First-principles data

Zn2NbTa in P4/mmm
functional: MS0
mean density of states in a window of roughly ±0.2 eV centred on E_F: 0.413 states/eV per atom

ZrLiCsF6 in P312
functional: GGA-PBEsol
volume: 19 Å^3/atom

Ir2LaB2N in I4/mmm, -0.8% uniaxial strain along [001]
functional: SevenNet-0 (machine-learned potential)
remark: without LO-TO splitting
ω_max(Γ): 734 cm-1

GaIn4As4Sb in R3m
functional: GGA-PBEsol
remark: without LO-TO splitting
ω_max(Γ): 242 cm-1

Al2InBP4 in R3m, at 8 GPa
functional: GGA-PBEsol
volumetric strain: -7.674 %

Sr2HfS4 in I4/mmm
functional: HLE16
remark: doubtful
conduction-band effective mass: 0.33 m_0

LaInOSe2 in Aem2
functional: HSE06 hybrid DFT
heat of formation: -2.0 eV per atom

Co4LuSrGe4 in Cmmm
functional: HSEsol
calculated energy gap: 0.0 eV

Ti2Si3 in P63/mmc
functional: DFT-LDA
heat of formation: -0.4 eV per atom

Ni2Rh4Ti2B in I4/mmm
functional: r2SCAN+rVV10
heat of formation: -0.7 eV per atom

YSc2InN4 in Pmm2, +2% biaxial strain in the (010) plane, other dimensions held
functional: HSE06 hybrid DFT
calculated direct band gap: 1.768 eV

GaZnHfMg in Pmmm, +0.75% biaxial strain in the (010) plane
functional: HSE06 hybrid DFT
calculated energy gap: 0.0 eV

CoNiAgCu in Pmm2
functional: HSE06 hybrid DFT
heat of formation: 0.1 eV per atom

ZrTaSi in P-62m
functional: GGA-PBEsol
remark: without LO-TO splitting
ω_max(Γ): 449 cm-1

Hg5STe4 in Imm2
functional: PET-OMAD-S (machine-learned potential)
volume: 33 Å^3/atom

Ni3Co in R-3m, +0.8% biaxial strain in the (0001) plane
functional: r2SCAN meta-GGA
cell parameter a: 2.473 angstrom
cell parameter along the c axis: 24.17 angstrom
volumetric mass density: 9.147 g/cm3
average nearest-neighbour interatomic distance: 2.467 angstrom
shortest Co–neighbor distance in the first coordination shell: 2.464 angstrom
distance from cobalt to the furthest atom in its first coordination sphere: 2.473 angstrom